Simulation summary

PBEsol run on (100)-oriented monoclinic HfTa₄C₅ surface (space group C2/m, no. 12), 18.3 Å film finished: electron work function = 4.47 eV
r²SCAN run on orthorhombic TiSiO₄ (space group Cmmm, no. 65) finished: length of lattice vector a = 6.223 angstrom, length of lattice vector b = 6.292 angstrom, unit-cell edge length c = 2.794 angstrom, density = 4.249 g/cc, average nearest-neighbor distance ⟨dNN⟩ = 1.822 angstrom, min. internuclear distance = 1.799 angstrom
rev-vdW-DF2 run on monoclinic Sn₂S₃Se (space group Pm, no. 6) finished: mean atomic volume = 24.2 Å³ per atom
r²SCAN run on SnSi3Ge4 (space group Cm), Al substituting for Si (site 1 of 3), 1 in 12 finished: length of lattice vector a = 15.02 angstrom, length of lattice vector b = 4.003 angstrom, unit-cell edge length c = 6.945 angstrom, average bond length at the dopant site (4 nearest neighbors) = 2.486 angstrom, relative change in mean atomic volume = 0.517 %
HSE06 run on trigonal Hf₃S₄Se₂ (space group P3̄m1, no. 164), As replacing S (As_S) (site 1 of 2), 25% As finished: theoretical E_gap (HOMO-LUMO) = 0.000 eV
vdW-DF-cx run on (010)-oriented orthorhombic Si₃CSn₂ surface (space group Imm2, no. 44), 17.7 Å film finished: density of states N(E) averaged over approximately EF ± 0.2 eV = 0.224 states/eV per atom
HSE06@PBE run on 2H-SnS2 (space group P-3m1), sheet, 1 layer finished: valence band maximum below the vacuum level = 7.32 eV; vs lab value: SnS2 (P-3m1): ionisation energy = 6.44 eV (single crystal, 300 K, slight surface contamination, possible band bending, XPS)
PBE run on L10 NiZn finished: formation enthalpy = -0.24 eV atom⁻¹